Relaxed structures from a DFT study of the P vacancy at the In core of the 30° Shockley partial in InP (F-43m)

They can include metastable forms and reference structures, such as a clean host or a free molecule. Learned potentials proposed many of the starting structures, and made any amorphous part.

The defect in the perfect supercell (In288P287, charge -2, net moment 1 μB), relaxed in r2SCAN:
575
Lattice="21.7031 -20.4618 0 21.7031 20.4618 0 0 0 16.707" pbc="T T T"
P 21.697 -17.911 0.001
In 24.106 -17.051 -0.002
P 16.883 -14.509 0
In 19.291 -13.654 -0.001
P 12.06 -11.087 0.002
P 19.296 -11.092 -0.001
In 14.472 -10.237 0.001
P 14.472 -7.676 0
In 9.647 -6.819 0.002
In 16.884 -6.824 -0.001
P 9.645 -4.26 0.001
P 16.879 -4.264 -0.002
P 24.105 -4.265 0
P 38.613 -4.297 0.046
In 4.817 -3.407 0.003
In 12.056 -3.407 0
In 26.519 -3.411 0.005
P 26.525 -0.851 -0.001
P 40.975 -0.869 -0.001
P 4.82 -0.848 0.002
P 12.055 -0.848 -0.001
P 33.731 -0.798 0
In 7.229 0.009 0
In 43.379 -0.01 -0.002
P 7.236 2.567 -0.001
P 28.935 2.559 0.001
In 31.348 3.414 0.007
P 24.115 5.968 -0.001
P 31.347 5.976 0.005
In 26.528 6.821 0.001
In 33.764 6.812 0.002
P 26.527 9.38 0.002
In 21.701 10.234 0.001
In 28.938 10.233 0.003
P 21.706 12.789 0.002
P 28.939 12.792 0.003
In 16.886 13.623 0.041
In 24.111 13.644 0.003
P 24.112 16.202 0.006
In 19.286 17.035 0.012
P 34.9 -4.197 1.872
In 34.988 -6.747 2.015
In 30.192 -3.412 2.043
In 20.488 -17.062 2.09
P 20.501 -14.5 2.088
P 27.737 -14.485 2.085
In 15.676 -13.655 2.087
In 22.911 -13.642 2.086
P 15.678 -11.092 2.088
P 22.921 -11.083 2.085
P 30.157 -11.066 2.078
In 10.855 -10.234 2.091
In 18.09 -10.239 2.087
In 25.336 -10.224 2.08
In 32.57 -10.189 2.071
P 10.855 -7.674 2.09
P 18.089 -7.678 2.087
P 25.344 -7.667 2.078
P 32.574 -7.641 2.057
In 13.266 -6.822 2.089
In 20.503 -6.825 2.086
In 27.766 -6.808 2.064
P 6.027 -4.258 2.093
P 13.262 -4.262 2.088
P 20.495 -4.266 2.087
P 27.755 -4.252 2.076
In 8.437 -3.406 2.09
In 15.673 -3.409 2.086
In 22.908 -3.413 2.089
In 37.33 -3.445 2.074
P 1.196 -0.853 2.088
P 15.672 -0.85 2.086
P 22.909 -0.855 2.086
P 37.361 -0.871 2.079
P 8.438 -0.847 2.088
P 30.139 -0.849 2.087
In 3.604 0.002 2.089
In 10.849 0.01 2.087
In 18.085 0.002 2.085
In 25.325 -0.002 2.086
In 32.552 0.003 2.089
In 39.764 -0.023 2.088
P 39.785 2.544 2.089
P 3.615 2.561 2.088
P 10.851 2.568 2.084
P 18.084 2.559 2.085
P 25.32 2.557 2.088
P 32.547 2.569 2.098
In 6.026 3.42 2.087
In 13.261 3.429 2.082
In 20.498 3.411 2.085
In 27.736 3.407 2.09
In 34.969 3.386 2.081
P 13.262 5.985 2.078
P 20.498 5.967 2.085
P 27.733 5.969 2.09
P 34.969 5.954 2.088
In 8.446 6.842 2.082
In 15.673 6.844 2.08
In 22.91 6.821 2.088
In 30.145 6.822 2.094
P 15.673 9.397 2.07
P 22.911 9.378 2.089
P 30.145 9.382 2.092
In 18.091 10.222 2.095
In 25.32 10.233 2.09
P 18.108 12.768 2.114
P 25.322 12.792 2.092
In 20.503 13.64 2.097
In 27.731 13.645 2.091
P 20.504 16.195 2.106
In 22.905 17.049 2.101
In 31.371 -6.809 4.149
In 33.795 -3.431 4.074
P 14.453 12.825 4.136
P 21.7 -17.909 4.179
In 24.109 -17.053 4.177
P 16.882 -14.502 4.178
P 24.118 -14.494 4.176
In 19.292 -13.648 4.176
In 26.529 -13.635 4.173
P 12.061 -11.09 4.178
P 19.298 -11.088 4.176
P 26.535 -11.079 4.172
In 14.473 -10.238 4.177
In 21.712 -10.233 4.173
In 28.95 -10.218 4.167
P 14.472 -7.678 4.177
P 21.715 -7.674 4.172
P 28.951 -7.664 4.165
In 9.649 -6.82 4.179
In 16.884 -6.825 4.176
In 24.132 -6.82 4.167
P 9.645 -4.26 4.179
P 16.877 -4.265 4.175
P 24.125 -4.262 4.171
P 31.364 -4.255 4.155
P 38.554 -4.259 4.186
In 4.819 -3.407 4.184
In 12.056 -3.406 4.177
In 19.289 -3.413 4.174
In 26.547 -3.415 4.165
P 19.29 -0.855 4.173
P 26.526 -0.854 4.175
P 33.758 -0.863 4.171
P 40.983 -0.858 4.181
P 4.817 -0.848 4.178
P 12.054 -0.848 4.175
In 7.228 0.006 4.177
In 14.466 0.008 4.174
In 21.704 -0.003 4.173
In 28.943 -0.006 4.174
In 36.17 -0.019 4.169
In 43.391 -0.008 4.179
P 36.17 2.547 4.179
P 7.233 2.564 4.175
P 14.465 2.566 4.171
P 21.703 2.555 4.173
P 28.938 2.557 4.18
In 9.644 3.424 4.173
In 16.878 3.42 4.172
In 24.116 3.409 4.175
In 31.352 3.41 4.187
In 38.579 3.396 4.177
P 9.649 5.979 4.172
P 16.877 5.976 4.169
P 24.117 5.967 4.175
P 31.348 5.972 4.184
In 12.06 6.844 4.169
In 19.293 6.818 4.177
In 26.529 6.821 4.178
In 33.765 6.808 4.178
P 12.06 9.398 4.165
P 19.298 9.37 4.183
P 26.529 9.38 4.178
In 21.705 10.231 4.18
In 28.94 10.233 4.18
In 14.469 10.269 4.155
P 21.711 12.787 4.186
P 28.941 12.792 4.179
In 16.872 13.648 4.175
In 24.116 13.643 4.183
P 24.115 16.2 4.19
In 19.264 17.043 4.18
In 34.973 -6.793 6.243
In 20.489 -17.061 6.268
P 20.498 -14.499 6.266
P 27.734 -14.489 6.263
In 15.675 -13.654 6.268
In 22.909 -13.644 6.265
P 15.678 -11.091 6.266
P 22.915 -11.085 6.263
P 30.149 -11.074 6.259
In 10.856 -10.238 6.268
In 18.09 -10.238 6.265
In 25.329 -10.228 6.261
In 32.563 -10.209 6.257
P 10.855 -7.676 6.267
P 18.092 -7.678 6.263
P 25.331 -7.671 6.26
P 32.558 -7.657 6.255
In 13.266 -6.824 6.266
In 20.506 -6.825 6.261
In 27.749 -6.815 6.257
P 6.029 -4.258 6.271
P 13.261 -4.264 6.265
P 20.496 -4.266 6.26
P 27.748 -4.258 6.258
P 34.933 -4.239 6.265
In 8.439 -3.406 6.268
In 15.672 -3.409 6.263
In 22.912 -3.415 6.256
In 30.176 -3.415 6.255
In 37.354 -3.426 6.286
P 1.196 -0.854 6.271
P 15.671 -0.851 6.262
P 22.907 -0.856 6.261
P 30.145 -0.854 6.264
P 37.364 -0.861 6.274
P 8.437 -0.847 6.266
In 3.605 -0.001 6.268
In 10.848 0.008 6.264
In 18.084 0 6.26
In 25.323 -0.004 6.262
In 32.569 -0.03 6.273
In 39.772 -0.016 6.273
P 32.555 2.541 6.27
P 39.783 2.548 6.27
P 3.614 2.558 6.267
P 10.85 2.566 6.263
P 18.084 2.556 6.258
P 25.32 2.556 6.263
In 6.025 3.416 6.265
In 13.262 3.425 6.261
In 20.498 3.406 6.262
In 27.734 3.409 6.266
In 34.967 3.391 6.272
P 13.262 5.98 6.259
P 20.502 5.96 6.262
P 27.733 5.969 6.267
P 34.967 5.956 6.269
In 8.444 6.834 6.261
In 15.673 6.843 6.256
In 22.911 6.819 6.264
In 30.146 6.82 6.272
P 15.666 9.4 6.252
P 22.915 9.375 6.265
P 30.145 9.38 6.27
In 18.083 10.238 6.263
In 25.323 10.232 6.267
P 18.082 12.793 6.265
P 25.329 12.79 6.268
In 20.49 13.643 6.267
In 27.736 13.646 6.268
P 20.475 16.2 6.278
In 22.887 17.048 6.274
P 28.946 -7.667 8.35
P 24.111 -4.266 8.345
In 19.292 -3.414 8.349
In 26.528 -3.415 8.341
P 19.289 -0.855 8.349
P 26.526 -0.854 8.348
In 21.704 -0.004 8.35
In 16.88 3.414 8.345
P 16.881 5.968 8.338
In 19.294 6.82 8.347
P 12.059 9.393 8.349
P 19.298 9.373 8.344
In 14.468 10.262 8.35
P 14.455 12.816 8.344
P 21.714 12.787 8.347
P 21.697 -17.911 8.358
In 24.106 -17.055 8.356
P 16.88 -14.505 8.358
P 24.115 -14.496 8.354
In 19.29 -13.651 8.356
In 26.527 -13.638 8.353
P 12.061 -11.094 8.357
P 19.295 -11.09 8.354
P 26.532 -11.081 8.351
In 14.472 -10.241 8.356
In 21.708 -10.236 8.353
In 28.948 -10.222 8.352
P 14.472 -7.68 8.354
P 21.71 -7.677 8.351
In 9.649 -6.82 8.355
In 16.884 -6.826 8.352
In 24.127 -6.823 8.351
In 31.366 -6.813 8.36
P 9.646 -4.261 8.356
P 16.878 -4.266 8.351
P 31.358 -4.258 8.357
P 38.544 -4.26 8.394
In 4.812 -3.408 8.357
In 12.057 -3.407 8.354
P 33.757 -0.869 8.373
P 40.979 -0.861 8.365
P 4.816 -0.849 8.358
P 12.054 -0.848 8.353
In 7.227 0.005 8.355
In 14.466 0.007 8.351
In 28.944 -0.004 8.354
In 36.169 -0.025 8.38
In 43.387 -0.01 8.361
P 36.168 2.542 8.364
P 7.232 2.562 8.354
P 14.465 2.564 8.351
P 21.702 2.553 8.351
P 28.938 2.557 8.352
In 9.644 3.421 8.352
In 24.115 3.408 8.351
In 31.359 3.392 8.362
In 38.576 3.393 8.363
P 9.648 5.977 8.351
P 24.115 5.966 8.353
P 31.351 5.958 8.357
In 12.06 6.84 8.351
In 26.527 6.82 8.355
In 33.765 6.803 8.362
P 26.529 9.379 8.356
In 21.705 10.231 8.351
In 28.938 10.235 8.356
P 28.94 12.794 8.357
In 16.872 13.648 8.355
In 24.118 13.643 8.353
P 24.106 16.201 8.361
In 19.256 17.039 8.375
In 33.791 -3.436 8.455
In 20.482 -17.067 10.447
P 20.496 -14.505 10.445
P 27.735 -14.49 10.441
In 15.673 -13.662 10.45
In 22.907 -13.647 10.443
P 15.676 -11.098 10.445
P 22.915 -11.088 10.442
P 30.153 -11.072 10.44
In 10.855 -10.235 10.444
In 18.087 -10.242 10.444
In 25.329 -10.23 10.442
In 32.568 -10.198 10.442
P 10.855 -7.675 10.444
P 18.088 -7.681 10.441
P 25.333 -7.673 10.441
In 13.266 -6.822 10.442
In 20.501 -6.827 10.439
In 27.754 -6.817 10.448
P 6.026 -4.258 10.444
P 13.263 -4.263 10.442
P 20.494 -4.268 10.437
P 27.719 -4.261 10.43
In 8.437 -3.406 10.443
In 15.675 -3.409 10.44
In 22.908 -3.415 10.435
In 30.141 -3.41 10.439
P 15.672 -0.851 10.439
P 22.908 -0.856 10.438
P 30.137 -0.85 10.441
P 8.437 -0.848 10.443
In 3.601 -0.001 10.447
In 10.848 0.009 10.442
In 18.085 0.002 10.438
In 25.324 -0.004 10.438
P 3.612 2.558 10.445
P 10.85 2.566 10.441
P 18.084 2.559 10.436
P 25.319 2.556 10.439
In 6.023 3.416 10.442
In 13.261 3.425 10.44
In 20.497 3.41 10.438
In 27.734 3.406 10.441
P 13.262 5.981 10.441
P 20.497 5.966 10.438
P 27.732 5.968 10.442
In 8.444 6.837 10.439
In 15.679 6.826 10.428
In 22.909 6.821 10.441
In 30.144 6.822 10.439
P 15.683 9.374 10.422
P 22.911 9.378 10.441
P 30.144 9.382 10.442
In 18.091 10.228 10.433
In 25.32 10.233 10.443
P 18.114 12.776 10.416
P 25.322 12.791 10.445
In 20.508 13.641 10.435
In 27.731 13.645 10.445
In 22.886 17.048 10.45
P 32.566 -7.651 10.451
In 34.983 -6.765 10.457
In 37.316 -3.455 10.515
P 1.191 -0.855 10.452
P 37.354 -0.881 10.473
In 32.571 -0.043 10.483
In 39.756 -0.029 10.459
P 32.551 2.534 10.452
P 39.779 2.538 10.452
In 34.966 3.373 10.465
P 34.967 5.943 10.451
P 20.479 16.196 10.46
P 34.882 -4.223 10.657
P 21.693 -17.917 12.535
In 24.102 -17.057 12.534
P 16.877 -14.522 12.537
P 24.116 -14.498 12.531
In 19.285 -13.661 12.535
In 26.528 -13.637 12.531
P 12.06 -11.088 12.532
P 19.293 -11.098 12.531
P 26.538 -11.082 12.53
In 14.472 -10.238 12.532
In 21.705 -10.24 12.53
In 28.953 -10.217 12.535
P 14.471 -7.677 12.531
P 21.706 -7.68 12.528
P 28.964 -7.668 12.533
In 9.647 -6.82 12.532
In 16.883 -6.824 12.529
In 24.122 -6.825 12.527
P 9.645 -4.261 12.531
P 16.879 -4.265 12.528
P 24.106 -4.267 12.524
P 31.29 -4.255 12.529
In 4.816 -3.407 12.533
In 12.056 -3.407 12.53
In 19.292 -3.412 12.527
In 26.522 -3.413 12.521
P 19.29 -0.854 12.526
P 26.523 -0.853 12.526
P 40.968 -0.875 12.546
P 4.818 -0.848 12.533
P 12.055 -0.849 12.529
In 7.228 0.008 12.532
In 14.467 0.007 12.528
In 21.705 -0.003 12.526
In 28.945 -0.009 12.537
In 43.373 -0.016 12.542
P 36.164 2.498 12.55
P 7.234 2.566 12.53
P 14.467 2.563 12.527
P 21.703 2.556 12.527
P 28.934 2.556 12.529
In 9.644 3.427 12.53
In 16.88 3.417 12.526
In 24.117 3.408 12.528
In 31.345 3.417 12.523
In 38.565 3.37 12.548
P 9.65 5.983 12.528
P 16.88 5.971 12.523
P 24.115 5.967 12.529
P 31.345 5.977 12.528
In 19.291 6.825 12.527
In 26.527 6.821 12.53
In 33.763 6.811 12.533
In 12.059 6.853 12.531
P 12.067 9.404 12.53
P 19.294 9.378 12.528
P 26.527 9.38 12.531
In 14.484 10.241 12.517
In 21.701 10.234 12.529
In 28.938 10.233 12.532
P 14.512 12.769 12.482
P 21.705 12.79 12.533
P 28.939 12.792 12.533
In 16.899 13.644 12.489
In 24.111 13.643 12.534
P 24.112 16.2 12.533
In 31.387 -6.793 12.57
P 38.534 -4.276 12.604
P 33.734 -0.93 12.564
In 36.139 -0.087 12.597
In 19.231 17.027 12.553
In 33.731 -3.535 13.06
In 35.269 -6.352 14.493
In 20.455 -17.098 14.621
P 20.486 -14.528 14.62
P 27.756 -14.469 14.617
In 15.675 -13.654 14.621
In 22.897 -13.658 14.618
P 15.678 -11.091 14.62
P 22.91 -11.097 14.617
P 30.212 -11.021 14.611
In 10.854 -10.234 14.62
In 18.089 -10.239 14.619
In 25.324 -10.235 14.616
In 32.631 -10.072 14.611
P 10.854 -7.674 14.62
P 18.089 -7.678 14.618
P 25.326 -7.678 14.615
P 32.775 -7.502 14.598
In 13.265 -6.822 14.619
In 20.502 -6.825 14.616
In 27.745 -6.819 14.613
P 6.027 -4.259 14.621
P 13.262 -4.262 14.618
P 20.495 -4.266 14.616
P 27.695 -4.263 14.62
In 8.437 -3.406 14.62
In 15.674 -3.409 14.617
In 22.909 -3.414 14.615
In 30.114 -3.431 14.627
P 37.289 -1.119 14.638
P 1.2 -0.854 14.623
P 15.672 -0.851 14.616
P 22.907 -0.855 14.615
P 30.145 -0.856 14.617
P 8.438 -0.847 14.619
In 39.664 -0.126 14.626
In 3.608 0.005 14.621
In 10.849 0.009 14.617
In 18.086 0.002 14.615
In 25.324 -0.004 14.617
In 32.563 0.034 14.609
P 39.755 2.471 14.625
P 3.622 2.566 14.62
P 10.851 2.566 14.617
P 18.085 2.559 14.615
P 25.32 2.556 14.617
P 32.54 2.591 14.616
In 6.033 3.432 14.618
In 13.262 3.426 14.615
In 20.498 3.411 14.615
In 27.736 3.408 14.618
In 34.967 3.394 14.622
P 13.266 5.98 14.613
P 20.498 5.967 14.615
P 27.731 5.969 14.619
P 34.968 5.96 14.621
In 15.678 6.836 14.614
In 22.909 6.822 14.617
In 30.144 6.821 14.62
In 8.467 6.878 14.615
P 15.68 9.384 14.613
P 22.91 9.379 14.619
P 30.144 9.382 14.621
In 18.086 10.248 14.615
In 25.319 10.233 14.62
P 18.079 12.795 14.618
P 25.322 12.791 14.622
In 20.483 13.639 14.622
In 27.731 13.644 14.621
P 20.495 16.195 14.624
In 22.897 17.048 14.622
In 37.026 -3.856 14.745
In 33.876 -3.337 16.171
In 31.419 -6.76 16.64
P 14.467 12.836 16.636
P 24.121 -14.492 16.705
In 26.534 -13.629 16.701
P 26.549 -11.072 16.7
In 21.708 -10.236 16.705
In 28.966 -10.201 16.689
P 21.708 -7.678 16.704
P 28.991 -7.647 16.686
In 24.123 -6.823 16.703
P 31.419 -4.212 16.67
In 19.292 -3.412 16.705
P 19.29 -0.853 16.704
In 14.467 0.007 16.704
In 21.705 -0.002 16.704
In 28.948 -0.005 16.698
In 36.158 -0.046 16.666
P 36.176 2.53 16.702
P 14.467 2.564 16.703
P 21.703 2.556 16.704
In 9.646 3.43 16.703
In 16.88 3.418 16.704
In 24.117 3.409 16.705
In 38.576 3.387 16.702
P 9.653 5.987 16.702
P 16.881 5.972 16.703
In 19.292 6.825 16.703
In 12.062 6.859 16.695
P 12.069 9.412 16.692
P 19.293 9.378 16.704
In 14.473 10.295 16.685
